{"compound": "TiN(111), with a full layer of NH in the places of the next N", "system": "reaction N-H* + HfCp(NMe2)3 → N-Hf(C5H5)(NMe2)2* + HNMe2 (HfCp(NMe2)3 = (cyclopentadienyl)tris(dimethylamido)hafnium), 0.93 nm² cell", "method": "r2SCAN+rVV10", "remark": "this method missed its lab check on barriers; a higher saddle may lie on the way; crowded by its periodic images; the saddle covers only part of the step", "activation barrier relative to the adsorbed state [eV]": 1.61, "ΔE‡ relative to the separated reactants [eV]": 0.66}
{"compound": "amorphous Al₂O₃ with 7.2 OH per 100 Å² of surface", "system": "reaction butanal → butanal* (bound by its C and its O, with one of the surface's OH pulled off it and onto the C in the product's settled form), lateral cell area: 1.11 nm²", "method": "optB88-vdW//r2SCAN+rVV10", "remark": "r2SCAN+rVV10 missed its lab check on barriers; includes a surface proton's move; one patch of a glass that a learned potential made; the slab has a lower form", "activation barrier relative to the adsorbed state [eV]": 1.46}
{"compound": "OH-terminated hexagonal La₂O₃(0001) at a coverage of 10.0 OH nm⁻²", "system": "reaction MoCl5 → MoCl4* + Cl*, lateral cell area: 1.20 nm²", "method": "HSE06-D3(BJ)//r2SCAN+rVV10", "remark": "r2SCAN+rVV10 missed its lab check on barriers; a higher saddle may lie on the way; a lower path may exist; includes a rearrangement of the surface; other bonds change too; the slab has a lower form; the surface has many forms, and lower ones may exist", "activation barrier relative to the adsorbed state [eV]": 0.23}
{"compound": "bare Ge(100) slab with buckled Ge–Ge dimers in p(2×2) periodicity", "system": "reaction Ge2H6 → GeH3* + GeH3*, lateral cell area: 1.28 nm²", "method": "rev-vdW-DF2//r2SCAN+rVV10", "remark": "r2SCAN+rVV10 missed its lab check on barriers; a lower path may exist; an approximate top, which may be no true saddle", "activation barrier relative to the adsorbed state [eV]": 0.56, "ΔE‡ relative to the separated reactants [eV]": 0.06}
{"compound": "amorphous MoO3 with 4.1 OH per nm² (a model of molybdenum's native oxide)", "system": "reaction Ru(tmm)(CO)3 → Ru(tmm)(CO)2* + CO (Ru(tmm)(CO)3 = tricarbonyl(trimethylenemethane)ruthenium), 1.46 nm² cell", "method": "rev-vdW-DF2//r2SCAN+rVV10", "remark": "r2SCAN+rVV10 missed its lab check on barriers; an approximate top, which may be no true saddle; its electronic state is in doubt; one patch of a glass that a learned potential made", "activation barrier relative to the adsorbed state [eV]": 1.52, "ΔE‡ relative to the separated reactants [eV]": 0.86}
{"compound": "hydroxylated monoclinic ZrO2(-111), with 4.5 bridging OH per nm², carrying the product of Ru(chd)(CO)3 → Ru(chd)(CO)2* + CO", "system": "reaction Ru(chd)(CO)2* + H2 → RuH(CO)2(chd·H)*, 1.33 nm² cell", "method": "r2SCAN+rVV10", "remark": "not checked against measurements; other bonds change too; the adsorbed and transition states count from slightly different forms of the surface; the reference surface relaxed to a lower form; the saddle may be that of another motion", "activation barrier relative to the adsorbed state [eV]": 0.86}
{"compound": "bare (0001) face of ruthenium", "system": "reaction C7H5O* + H2 → benzaldehyde + H* at a full inhibitor layer of benzaldehyde (bound by benzaldehyde → C7H5O* + ½ H2; 2.5 per nm²), lateral cell area: 1.57 nm²", "method": "optB88-vdW//r2SCAN+rVV10", "remark": "r2SCAN+rVV10 missed its lab check on layers' densities and losses; includes a rearrangement of the surface", "activation barrier relative to the adsorbed state [eV]": 0.12}
{"compound": "Ru(0001) surface covered by disordered RuO₂ with 3.8 OH/nm² (Ru native-oxide model)", "system": "reaction hexyne → C6H10* (in which its C bonds to the surface's O; hexyne = 3-hexyne), lateral cell area: 1.57 nm²", "method": "rev-vdW-DF2//r2SCAN+rVV10", "remark": "r2SCAN+rVV10 missed its lab check on barriers; its electronic state is in doubt; one patch of a glass that a learned potential made", "activation barrier relative to the adsorbed state [eV]": 0.80, "ΔE‡ relative to the separated reactants [eV]": -0.21}
{"compound": "bare W(110)", "system": "reaction C6H6N* + NH3 → aniline + NH2* at a full inhibitor layer of aniline (bound by aniline → C6H6N* + ½ H2; 2.7 per nm²), 1.48 nm² cell", "method": "r2SCAN+rVV10", "remark": "this method missed its lab check on layers' densities and losses; includes a rearrangement of the surface", "activation barrier relative to the adsorbed state [eV]": 0.72}
{"compound": "amorphous SiO₂ with 4.1 OH per 100 Å² of surface", "system": "reaction C4H11O2Si* + H2 → C4H12O2Si + H* at a full inhibitor layer of butyltrihydroxysilane (bound by Si(nBu)(OH)3 + H* → SiC4H11O2* + H2O; 2.8 per nm²), lateral cell area: 1.45 nm²", "method": "ωB97M-V//r2SCAN+rVV10", "remark": "r2SCAN+rVV10 missed its lab check on layers' densities and losses; one patch of a glass that a learned potential made; the slab has a lower form", "activation barrier relative to the adsorbed state [eV]": 2.75, "ΔE‡ relative to the separated reactants [eV]": 2.65, "E(adsorbed products) − E(separated reactants) [eV]": 0.88, "overall energy change of reaction from isolated reactants to isolated products [eV]": 2.26, "energy of desorption of the volatile product [eV]": 1.38}
{"compound": "a-Si₃N₄ with an areal density of 4.3 per nm² for NH₂ and 4.3 per nm² for NH", "system": "reaction N-H* + Ir(MeCp)(chd) → N-Ir(MeCp)(chd·H)* (Ir(MeCp)(chd) = (1,3-cyclohexadiene)(methylcyclopentadienyl)iridium), lateral cell area: 1.16 nm²", "method": "optB88-vdW//r2SCAN+rVV10", "remark": "r2SCAN+rVV10 missed its lab check on barriers; its edge-sharing tetrahedra may be unusually reactive; one patch of a glass that a learned potential made; the saddle may be that of another motion; the slab has a lower form", "activation barrier relative to the adsorbed state [eV]": 1.92, "ΔE‡ relative to the separated reactants [eV]": 0.84}
{"compound": "Si(100)-2×1 fully covered by H–Si–Si–OH dimers with the same orientation along the row", "system": "reaction O-H* + Hf(MeCp)2Me(OMe) → O-Hf(MeCp)2(OMe)* + CH4 (Hf(MeCp)2Me(OMe) = methoxo(methyl)bis(methylcyclopentadienyl)hafnium), lateral cell area: 1.18 nm²", "method": "optB88-vdW//r2SCAN+rVV10", "remark": "r2SCAN+rVV10 missed its lab check on barriers", "activation barrier relative to the adsorbed state [eV]": 0.65, "ΔE‡ relative to the separated reactants [eV]": -0.58}
{"compound": "amorphous HfO2 with 6.7 OH per nm², carrying the product of O-H* + Ru(C6H6)(chd) → O-Ru(C6H6)(chd·H)*", "system": "reaction Ru(C6H6)(chd·H)* + H2 → RuH(C6H6)(chd·H)* + H* (with that H on an atom that held the fragment), 1.19 nm² cell", "method": "r2SCAN+rVV10", "remark": "not checked against measurements; a barrierless path may exist; a lower path may exist; one patch of a glass that a learned potential made", "activation barrier relative to the adsorbed state [eV]": 1.89, "ΔE‡ relative to the separated reactants [eV]": 1.76}
{"compound": "bare (110) face of tantalum", "system": "reaction Ru(tmm)(CO)3 → C7H5O3Ru* + H* (by C-H scission; Ru(tmm)(CO)3 = tricarbonyl(trimethylenemethane)ruthenium), lateral cell area: 1.23 nm²", "method": "RPBE//r2SCAN+rVV10", "remark": "r2SCAN+rVV10 missed its lab check on barriers; the adsorbed molecule has a nearly broken bond", "activation barrier relative to the adsorbed state [eV]": 0.64}
{"compound": "clean c-TaN(100), distorted", "system": "reaction Mo(PhEt)2 → C16H19Mo* + H* (by C-H scission, with the H going to the surface's N; Mo(PhEt)2 = bis(ethylbenzene)molybdenum), lateral cell area: 1.54 nm²", "method": "RPBE//r2SCAN+rVV10", "remark": "r2SCAN+rVV10 missed its lab check on barriers; a higher saddle may lie on the way; a structure isn't fully relaxed; its electronic state is in doubt; the adsorbed molecule has a nearly broken bond; the ideal slab's distortion is peculiar to this cell", "activation barrier relative to the adsorbed state [eV]": 0.55}
{"compound": "clean NiAl(110)", "system": "reaction BuSH → SBu* + H* (by S-H scission; BuSH = butanethiol), lateral cell area: 0.92 nm²", "method": "r2SCAN+rVV10", "remark": "this method missed its lab check on barriers; an unconfirmed saddle", "activation barrier relative to the adsorbed state [eV]": 0.25, "ΔE‡ relative to the separated reactants [eV]": -0.72}
{"compound": "amorphous WO3 with 4.1 OH per nm² (a model of tungsten's native oxide), carrying the product of O-H* + RuCp2 → O-Ru(C5H5)* + CpH", "system": "reaction Ru(C5H5)* + H2 → RuH(C5H5)* + H* (with that H on an atom that held the fragment), lateral cell area: 1.46 nm²", "method": "HSE06-D3(BJ)//r2SCAN+rVV10", "remark": "not checked against measurements; one patch of a glass that a learned potential made; the path was followed in a higher electronic state; the precursor's own reaction is doubtful", "activation barrier relative to the adsorbed state [eV]": 1.08, "ΔE‡ relative to the separated reactants [eV]": 0.98, "E(adsorbed products) − E(separated reactants) [eV]": 0.79}
{"compound": "Co native oxide surface model: wurtzite CoO(0001), 5.7 OH/nm², all bridging", "system": "reaction Si(nPr)(OMe)3 → Si(nPr)(OMe)2* + OMe* (Si(nPr)(OMe)3 = trimethoxy(propyl)silane), lateral cell area: 1.40 nm²", "method": "r2SCAN+rVV10", "remark": "this method missed its lab check on barriers; a higher saddle may lie on the way; a lower path may exist; includes a rearrangement of the surface", "activation barrier relative to the adsorbed state [eV]": 0.65}
{"compound": "Cu2O(100) with 5.6 bridging OH per nm² (a model of copper's native oxide), carrying the product of O-H* + MoO2(acac)2 → O-MoO2(acac)* + Hacac", "system": "reaction MoO2(acac)* + H2 → MoHO(OH)(acac)*, 1.43 nm² cell", "method": "rev-vdW-DF2//r2SCAN+rVV10", "remark": "not checked against measurements; the precursor's own reaction is doubtful", "activation barrier relative to the adsorbed state [eV]": 1.29, "ΔE‡ relative to the separated reactants [eV]": 1.19, "E(adsorbed products) − E(separated reactants) [eV]": 0.31}
{"compound": "Cl-covered Cu(100) (θ = 0.5 ML, fourfold hollow, c(2×2))", "system": "reaction MoO2Cl2 → MoO2Cl2 (which only trades Cl with the surface, and is left with no bond to it), lateral cell area: 1.01 nm²", "method": "RPBE//r2SCAN+rVV10", "remark": "r2SCAN+rVV10 missed its lab check on barriers; a higher saddle may lie on the way; the saddle may be that of another motion", "activation barrier relative to the adsorbed state [eV]": 1.20, "ΔE‡ relative to the separated reactants [eV]": 1.50}
{"compound": "AlN(0001), with NH2 on three in four of the top Al atoms and NH3 on the rest, carrying the product of N-H* + MoO2(acac)2 → N-MoO(OH)(acac)2*", "system": "reaction MoO(OH)(acac)2* + H2 → (MoO(OH)(acac)2·H2)* (with its H-H bond parted), lateral cell area: 1.00 nm²", "method": "HSE06-D3(BJ)//r2SCAN+rVV10", "remark": "not checked against measurements; its electronic state is in doubt; the path was followed in a higher electronic state; the polar slab has an unscreened field; the precursor's own reaction is doubtful; the reference surface relaxed to a lower form", "activation barrier relative to the adsorbed state [eV]": 1.65, "ΔE‡ relative to the separated reactants [eV]": 1.51, "E(adsorbed products) − E(separated reactants) [eV]": -0.17}